Calculated properties

DFT-HSE06 run on amorphous Ga2O3 with one added water molecule (intact or forming two hydroxyl groups), at a site beside a void where it rests at charge 0 as two hydroxyls, with O bonded to Ga at 1.92 Å, Ga at 1.94 Å, and O bonded to Ga at 1.88 Å, Ga at 1.95 Å (remark: a learned potential made the glass; not checked against measurements, and a related check on crystals missed; one site in one model) finished: energy of two hydroxyls relative to the intact molecule = -0.65 eV
HSE06 (relaxed in HSE06) run on one added water molecule (whole or as two hydroxyls) in amorphous InGaZnO4, at a site beside a void where it rests at charge 0 as two hydroxyls, with O bonded to Ga at 1.83 Å, Zn at 1.92 Å, and O bonded to Ga at 1.91 Å, In at 2.11 Å (remark: a learned potential made the glass; not checked against measurements, and a related check on crystals missed; one site in one model; includes a lasting rearrangement of the glass) finished: energy of two hydroxyls relative to the intact molecule = -0.62 eV
HISS run on one added water molecule (whole or as two hydroxyls) in amorphous In-Ga-Zn oxide (In:Ga:Zn = 3:1:1), at a site beside a void where it rests at charge 0 as two hydroxyls, with O bonded to Zn at 2.04 Å, Zn at 2.08 Å, Zn at 2.12 Å, and O bonded to Ga at 2.10 Å, In at 2.12 Å, Zn at 2.12 Å (remark: a learned potential made the glass; not checked against measurements, and a related check on crystals missed; one site in one model) finished: energy of two hydroxyls relative to the intact molecule = -0.51 eV
DD-PBE0 run on one added water molecule (whole or as two hydroxyls) in amorphous In-Ga oxide (In:Ga = 3:1), at a site beside a void where it rests at charge 0 as two hydroxyls, with O bonded to Ga at 1.94 Å, In at 2.18 Å, and O bonded to In at 2.21 Å, In at 2.23 Å (remark: a learned potential made the glass; not checked against measurements, and a related check on crystals missed; one site in one model) finished: energy of two hydroxyls relative to the intact molecule = -1.01 eV
DFT-HSE06 run on one added water molecule (whole or as two hydroxyls) in amorphous In2O3, mean over sites beside voids (remark: a learned potential made the glass; not checked against measurements, and a related check on crystals missed) finished: energy of two hydroxyls relative to the intact molecule = -0.58 eV
HISS run on one added water molecule (whole or as two hydroxyls) in amorphous In-Ga oxide (In:Ga = 1:2), at a site beside a void where it rests at charge 0 as two hydroxyls, with O bonded to Ga at 1.84 Å, Ga at 1.94 Å, and O bonded to Ga at 1.93 Å, Ga at 2.01 Å (remark: a learned potential made the glass; not checked against measurements, and a related check on crystals missed; one site in one model) finished: energy of two hydroxyls relative to the intact molecule = -0.81 eV
HISS run on H2O/2OH defect from one additional water molecule in amorphous In-Ga-Zn-O (cation composition 1:3:2), at a site beside a void where it rests at charge 0 as two hydroxyls, with O bonded to Zn at 2.03 Å, Zn at 2.07 Å, In at 2.17 Å, and O bonded to Zn at 1.98 Å, Ga at 2.03 Å (remark: a learned potential made the glass; not checked against measurements, and a related check on crystals missed; one site in one model; includes a lasting rearrangement of the glass) finished: energy of two hydroxyls relative to the intact molecule = -0.31 eV
DD-PBE0 run on one added water molecule (whole or as two hydroxyls) in amorphous Ga-Zn oxide (Ga:Zn = 1:5), at a site beside a void where it rests at charge 0 as two hydroxyls, with O bonded to Zn at 1.94 Å, Zn at 2.01 Å, Zn at 2.36 Å, and O bonded to Zn at 2.12 Å, Zn at 2.13 Å, Zn at 2.14 Å (remark: a learned potential made the glass; not checked against measurements, and a related check on crystals missed; one site in one model) finished: energy of two hydroxyls relative to the intact molecule = -0.77 eV
DFT-HSE06 run on one added water molecule (whole or as two hydroxyls) in amorphous In-Zn oxide (In:Zn = 1:3), at a site beside a void where it rests at charge 0 as two hydroxyls, with O bonded to Zn at 2.00 Å, Zn at 2.20 Å, In at 2.30 Å, and O bonded to Zn at 2.04 Å, Zn at 2.15 Å, Zn at 2.19 Å (remark: a learned potential made the glass; not checked against measurements, and a related check on crystals missed; one site in one model; includes a lasting rearrangement of the glass) finished: energy of two hydroxyls relative to the intact molecule = -0.09 eV
DD-PBE0 run on one added water molecule (whole or as two hydroxyls) in amorphous In-Zn oxide (In:Zn = 2:1), at a site beside a void where it rests at charge 0 as two hydroxyls, with O bonded to Zn at 2.00 Å, In at 2.17 Å, In at 2.56 Å, and O bonded to Zn at 1.93 Å, Zn at 1.98 Å, In at 2.55 Å (remark: a learned potential made the glass; not checked against measurements, and a related check on crystals missed; one site in one model) finished: energy of two hydroxyls relative to the intact molecule = -0.64 eV
DFT-r2SCAN run on H2O/2OH defect from one additional water molecule in amorphous In-Ga-Zn-O (cation composition 1:2:1), at a site beside a void where it rests at charge 0 as two hydroxyls, with O bonded to Ga at 1.88 Å, In at 2.18 Å, and O bonded to Ga at 1.90 Å, In at 2.33 Å (remark: a learned potential made the glass; not checked against measurements, and a related check on crystals missed; one site in one model) finished: energy of two hydroxyls relative to the intact molecule = -0.46 eV
HSE06 (relaxed in HSE06) run on one added water molecule (whole or as two hydroxyls) in amorphous Ga-Zn oxide (Ga:Zn = 1:1), at a site beside a void where it rests at charge 0 as two hydroxyls, with O bonded to Ga at 2.01 Å, Zn at 2.10 Å, Ga at 2.14 Å, and O bonded to Ga at 2.01 Å, Zn at 2.04 Å (remark: a learned potential made the glass; not checked against measurements, and a related check on crystals missed; one site in one model) finished: energy of two hydroxyls relative to the intact molecule = -0.22 eV
HISS run on one added water molecule (whole or as two hydroxyls) in amorphous In-Zn oxide (In:Zn = 5:1), at a site beside a void where it rests at charge 0 as two hydroxyls, with O bonded to In at 2.17 Å, In at 2.30 Å, In at 2.34 Å, and O bonded to In at 2.17 Å, In at 2.32 Å, In at 2.58 Å (remark: a learned potential made the glass; not checked against measurements, and a related check on crystals missed; one site in one model) finished: energy of two hydroxyls relative to the intact molecule = -0.53 eV
DD-PBE0 run on one added water molecule (whole or as two hydroxyls) in amorphous In-Ga oxide (In:Ga = 1:1), at a site beside a void where it rests at charge 0 as two hydroxyls, with O bonded to Ga at 1.87 Å, In at 2.08 Å, and O bonded to Ga at 2.03 Å, In at 2.17 Å (remark: a learned potential made the glass; not checked against measurements, and a related check on crystals missed; one site in one model) finished: energy of two hydroxyls relative to the intact molecule = -0.32 eV
DD-PBE0 run on one added water molecule (whole or as two hydroxyls) in amorphous In-Zn oxide (In:Zn = 1:1), at a site beside a void where it rests at charge 0 as two hydroxyls, with O bonded to Zn at 1.99 Å, Zn at 2.12 Å, Zn at 2.47 Å, and O bonded to Zn at 2.02 Å, In at 2.22 Å, Zn at 2.36 Å (remark: a learned potential made the glass; not checked against measurements, and a related check on crystals missed; one site in one model) finished: energy of two hydroxyls relative to the intact molecule = -0.84 eV
HISS run on H2O/2OH defect from one additional water molecule in amorphous In-Ga-Zn-O (cation composition 1:3:6), at a site beside a void where it rests at charge 0 as two hydroxyls, with O bonded to Ga at 1.93 Å, Zn at 2.18 Å, In at 2.28 Å, and O bonded to Zn at 2.00 Å, Zn at 2.08 Å, Ga at 2.12 Å (remark: a learned potential made the glass; not checked against measurements, and a related check on crystals missed; one site in one model) finished: energy of two hydroxyls relative to the intact molecule = -0.56 eV
DFT-r2SCAN run on H2O/2OH defect from one additional water molecule in amorphous In-Ga-Zn-O (cation composition 1:1:4), mean over sites beside voids (remark: a learned potential made the glass; not checked against measurements, and a related check on crystals missed) finished: energy of two hydroxyls relative to the intact molecule = -0.63 eV